{"formula": "CrHf2N", "sg": "Immm, orthorhombic", "xc": "PBEsol+SOC", "total magnetic moment per atom [μB/atom]": 0.08}
{"formula": "TiNiPt5", "sg": "P4/mmm", "xc": "DFT (PBEsol)", "total magnetic moment per atom [μB/atom]": 0.15}
{"formula": "Cu2CoCa", "sg": "R3m, rhombohedral", "xc": "DFT (PBEsol)", "total magnetic moment per atom [μB/atom]": 0.24}
{"formula": "Fe2O3", "sg": "R-3c", "xc": "LAK", "remark": "doubtful: the result may owe much to the strain of another method's geometry", "total magnetic moment per atom [μB/atom]": 1.96, "lab value": "saturation moment per atom = 0.002 μB (α (hematite), in a saturating field, along perpendicular to [111], weak ferromagnetic moment of canted antiferromagnet)"}
{"formula": "ZnCoMn2", "sg": "P4mm, tetragonal", "case": "at 10 GPa", "xc": "HSE12s", "total magnetic moment per atom [μB/atom]": 2.70}
{"formula": "In2Fe", "sg": "Fmmm, orthorhombic", "xc": "r2SCAN meta-GGA", "remark": "not the ground state", "total magnetic moment per atom [μB/atom]": 0.00}
{"formula": "SnNiCu2O4", "sg": "P2/m, monoclinic", "xc": "PBEsol+SOC", "total magnetic moment per atom [μB/atom]": 0.25}
{"formula": "MnSnAl", "sg": "P42/mmc", "case": "on the lattice of MnGaAl", "xc": "HSE06 hybrid DFT", "total magnetic moment per atom [μB/atom]": 0.95}
{"formula": "VGaFe2", "sg": "P4/mmm", "case": "on the lattice of VGaRu2", "xc": "DFT (PBEsol)", "total magnetic moment per atom [μB/atom]": 0.00}
{"formula": "Ni2PtAu9", "sg": "C2/m", "xc": "r2SCAN meta-GGA", "total magnetic moment per atom [μB/atom]": 0.17}
{"formula": "Al3Co4Ge", "sg": "Pmmm, orthorhombic", "xc": "r2SCAN meta-GGA", "total magnetic moment per atom [μB/atom]": 0.23}
{"formula": "Sr2LaRuO6", "sg": "P-1", "xc": "r2SCAN meta-GGA", "remark": "not the ground state", "total magnetic moment per atom [μB/atom]": 0.30}
{"formula": "SnFeF6", "sg": "R-3, rhombohedral", "xc": "r2SCAN+rVV10", "total magnetic moment per atom [μB/atom]": 0.50}
{"formula": "Ni2Pt7", "sg": "P-31m, trigonal", "case": "+2.4% biaxial strain in the (11-20) plane, other dimensions held", "xc": "HSE12s", "total magnetic moment per atom [μB/atom]": 0.64}
{"formula": "ZrNiF6", "sg": "Fm-3m, cubic", "case": "-1.5% biaxial strain in the (001) plane", "xc": "AM05", "total magnetic moment per atom [μB/atom]": 0.25}
{"formula": "GaCo2Hf", "sg": "Fm-3m, cubic", "case": "-3% uniaxial strain along [111], other dimensions held", "xc": "LDA (VWN)", "total magnetic moment per atom [μB/atom]": 0.19, "lab value": "unstrained GaCo2Hf (Fm-3m): saturation moment per atom = 0.135 μB (at 4.2 or 5 K)"}